We ran DFT-r2SCAN on LaNbO4 in I41/amd, No. 141 and found that its heat of formation is -3.35 eV per atom.
We ran self-consistent phonons (a learned potential corrected by r²SCAN, on DFT's structure as the potential relaxed it when warm) on Ba12Sr4Ca7BeMo8O48 in Cm, No. 8 (temperature: 300) and found that its lowest static mode wavenumber in the superlattice at 300 K from SCPH using an r2SCAN-corrected machine-learned force field is -36 cm^-1, its SCPH static frequency of the lowest cell-doubling phonon at 300 K with an r2SCAN-corrected MLIP is -28 cm^-1, its static ω(Γ) of the lowest optical branch at T = 300 K (SCPH, ML potential corrected to r2SCAN) is -36 cm^-1, its static frequency of the lowest zone-center optical phonon, if polar, at 300 K (SCPH, r2SCAN-corrected potential) is -36 cm^-1, its anharmonicity score σ^A with quantum zero-point fluctuations at 300 K from SCPH using an r2SCAN-corrected machine-learned potential is 0.27 and its volume at 300 K from SCPH with an r2SCAN-corrected machine-learned potential is 14.63 Å3/atom.
We ran r²SCAN+rVV10 on NiTe3 in C2/m and found that its bulk elastic modulus is 68 GPa.
We ran r²SCAN+rVV10 on Sr5Cd12SnAs12 in P-31m, No. 162 and found that its theoretical E_g is 0.85 eV.
We ran DFT-r2SCAN on MnTi3O6 in I41/amd, No. 141 and found that its mean atomic volume is 11.6 Å3/atom.
We ran DFT-HSE06 on BaFe2(P2O7)2 in P-1, No. 2 and found that its total magnetic moment per atom is 0.00 μ_B/atom.
We ran r²SCAN+rVV10 on ordered Cd0.75Zn0.25Te in P63mc, No. 186 and found that its theoretical density is 5.76 g/cm^3, its decomposition energy ΔE_d (compound minus competing phases) is 8 meV atom⁻¹ and its E_coh per atom is 2.47 eV per atom.
We ran r²SCAN+rVV10 on La3Sb3N(11-1) in C2/m, No. 12 and found that its workfunction is 4.19 eV.